Calculated properties

compound; case; theory; remark; transition-state energy relative to the separately adsorbed reactants [eV]
reaction Rh(EtCp)(chd)* + O* → Rh(chd)* + cyclo[C(CH2CH3)CH(O)CHCHCH]* on Rh(100); chd: 1,3-cyclohexadiene; RPBE//rev-vdW-DF2; "the path may rise further; only an estimate, as no saddle converged"; 0.43
reaction CH₃OH* + Cl* → CH₃O* + HCl* on Mo(110) precovered with 8.9 Cl per nm²; 1.12 nm² of surface per periodic cell; rev-vdW-DF2; "this method missed its lab check on clean surfaces' barriers; the saddle has no imaginary mode on a rigid slab"; 0.67